Y2Sc4Sn3O2 [I4/mmm], (101) surface, 4.3 Å film by r2SCAN+D3(BJ) -> electron work function 2.90 eV